In experiments on Ni on MoSe2, the Schottky barrier for electrons is 0.25 eV (single crystal, 4.5 nm thick flake, transistor contact, Arrhenius-type activation) and the Schottky barrier for holes is 0.76 eV (single crystal, thin flake in ambipolar transistor, from minimum current, assumed hole mass 0.64, FET transfer characteristics). the nickel(111) [Fm-3m]/molybdenum diselenide (0001) [P63/mmc] contact was studied in r2SCAN+rVV10 with HSE06 band edges (remark: this method failed a lab check: a barrier's change between two metals on one substrate), where its n-type Schottky barrier height equals 0.619 eV and its p-type Schottky barrier height equals 0.783 eV.
Fddd TiSi2(010) on P212121 BaGeO3(001) was studied in r2SCAN+rVV10 with HSE06 band edges (remark: this method failed a lab check: a barrier's change between two metals on one substrate), where its n-type Schottky barrier height equals 0.631 eV and its p-type Schottky barrier height equals 4.87 eV.
Ni(001) on WO3(001) (monoclinic tungsten trioxide structure) was studied in r2SCAN+rVV10 with HSE06 band edges, where its n-type Schottky barrier height equals 0.251 eV.
Within r2SCAN+rVV10 with HSE06 band edges, Fm-3m Pt(111) on P212121 ZnO2H2(001), fit 2 (remark: this method failed a lab check: a barrier's change between two metals on one substrate) is found to have an n-type Schottky barrier height of 2.48 eV and a p-type Schottky barrier height of 2.45 eV.
the Sb2Te(0001) [P-3m1]/Bi2MoO6(100) [Pca21] contact was studied in r2SCAN+rVV10 with HSE06 band edges (remark: this method failed a lab check: a barrier's change between two metals on one substrate), where its n-type Schottky barrier height equals 0.0695 eV and its p-type Schottky barrier height equals 2.98 eV.
nickel(111) on zirconium silicate (101) was studied in r2SCAN+rVV10 with HSE06 band edges, where its n-type Schottky barrier height equals 3.02 eV.
4H-SiC covered by amorphous Hf0.9Al0.1O1.95 was studied in r2SCAN with hybrid band edges (remark: a learned potential made the glass; this method failed a lab check: barrier for electrons), where its ΔEc (Hf0.9Al0.1O1.95 relative to 4H-SiC) equals 0.652 eV.
Within r2SCAN+rVV10 with HSE06 band edges, the CuAl(10-1) [C2/m]/RbLuS2(10-11) [R-3m] contact (remark: this method failed a lab check: a barrier's change between two metals on one substrate) is found to have an n-type Schottky barrier height of 0.725 eV and a p-type Schottky barrier height of 2.51 eV.
Within r2SCAN+rVV10 with HSE06 band edges, the dimolybdenum boride (001) [I4/mcm]/Cu2HgGeS4(001) [I-42m] contact (remark: this method failed a lab check: a barrier's change between two metals on one substrate) is found to have an n-type Schottky barrier height of 0.552 eV and a p-type Schottky barrier height of 0.532 eV.
the copper(111)–1L-SnSe2 interface was studied in r2SCAN+rVV10 with HSE06 band edges (remark: this method failed a lab check: a barrier's change between two contacts, against spectra), where its n-type Schottky barrier height equals 0.0345 eV and its p-type Schottky barrier height equals 1.40 eV.
the titanium nitride (100) [Fm-3m]/TiPtSn(100) [F-43m] contact, lattice match 2 was studied in r2SCAN+rVV10 with HSE06 band edges (remark: this method failed a lab check: a barrier's change between two metals on one substrate), where its n-type Schottky barrier height equals 0.681 eV and its p-type Schottky barrier height equals 0.525 eV.
the Td-MoTe2–1L-ZrNCl interface was studied in r2SCAN+rVV10 with HSE06 band edges (remark: this method failed a lab check: a barrier's change between two contacts, against spectra), where its n-type Schottky barrier height equals 0.286 eV and its p-type Schottky barrier height equals 2.60 eV.
Within r2SCAN+rVV10 with HSE06 band edges, the HoHg(110) [Pm-3m]/HgCdTe2(112) [P-4m2] [zincblende (110)] contact (remark: this method failed a lab check: a barrier's change between two metals on one substrate; 4f levels left out) is found to have an n-type Schottky barrier height of -0.459 eV and a p-type Schottky barrier height of 0.892 eV.
the nickel/aluminum phosphide (110) interface was studied in r2SCAN with HSE06 band edges (remark: this method failed a lab check: a barrier's change between two contacts on one III–V crystal; this method failed a lab check: a barrier's change between two nitrides or other such compounds on Si or Ge), where its n-type Schottky barrier height equals 0.751 eV and its p-type Schottky barrier height equals 1.51 eV.
the lanthanum disilicide/gallium arsenide (110) interface was studied in r2SCAN with HSE06 band edges (remark: this method failed a lab check: a barrier's change between two contacts on one III–V crystal; this method failed a lab check: a barrier's change between two nitrides or other such compounds on Si or Ge), where its n-type Schottky barrier height equals 0.314 eV and its p-type Schottky barrier height equals 0.911 eV.
the holmium(0001) [P63/mmc]/CdZnTe2(112) [P-4m2] [zincblende (110)] contact was studied in r2SCAN+rVV10 with HSE06 band edges (remark: this method failed a lab check: a barrier's change between two metals on one substrate; 4f levels left out), where its n-type Schottky barrier height equals 0.387 eV and its p-type Schottky barrier height equals 1.14 eV.